Computed values

When a C atom (in C7H13N2Zr; bonded to 3 H and N; one of 2 alike) of the adsorbed product of the step O-Zr(C5H5)(NMe2)2* + NH3 → O-Zr(C5H5)(NH2)(NMe2)* + HNMe2 (earlier: ZrCp(NMe2)3 binds at O-H and loses NMe2 as HNMe2) on α-cristobalite SiO2(101) with 4.9 single silanols per nm² (coverage 0.61 per nm²) is calculated with r2SCAN on r2SCAN+rVV10 geometries (remark: the product may have lower forms), the Bader charge on C in the ground state is 0.43 e, the final-state partial charge on C from Bader analysis, including the charge of the core hole is -0.72 e and the core-hole-induced increase in the adsorbate's Bader electron count (overestimates CT) is 0.09.
When an O atom (bonded to 2 In, 1 Ga and 1 Zn; 3.93 Å from the defect) at an O vacancy holding one H (charge -1; as H on metal; the missing O was bonded to 2 In and 1 Zn; nearest metals Zn at 1.7 Å, In at 1.7 Å, In at 2.3 Å, Zn at 3.2 Å and In at 3.3 Å) in InGaZnO₄ (amorphous, low density, 5.53 g/cm³) is calculated with r2SCAN (remark: not checked against measurements; a learned potential made the glass; metals trap two of the electrons, and in HSE06 such forms are almost never as stable as charge +1; without the cell's charged background, about 0.2 eV higher per unit of positive charge; with the core hole its sign may differ), the initial-state O 1s binding energy relative to the average for oxygen in the defect-free film is 0.66 eV and the O 1s BE shift (initial state only, same atom, defective minus pristine) is -0.05 eV.